DFT results

C substituting for N in LiH2N in C2 (1 in 8) was studied in BLYP, where its net spin moment of the cell equals 1 μB and its largest spin moment on one atom equals 0.670 μB.

A neutral P-site vacancy (V_P) in Al2AsP in P3m1 (36-atom cell) was studied in DFT-PBEsol (remark: doubtful), where its net spin moment of the cell equals 0.250 μB and its largest spin moment on one atom equals 0.016 μB.

Within DFT-PBEsol, a substitutional Ge impurity at the P site (Ge_P) in beta-dimagnesium diphosphate (16.7% Ge) is found to have a net spin moment of the cell of 1 μB and a largest spin moment on one atom of 0.240 μB.

Within DFT-r2SCAN, a neutral In-on-P antisite (next to 2 Al, 1 Ga and 1 In) in InGaAlP3 in Cm (under +1.6% of biaxial strain in the (100) plane (on the ordered crystal's own axes), 36-atom cell) (remark: doubtful) is found to have a net spin moment of the cell of 2 μB.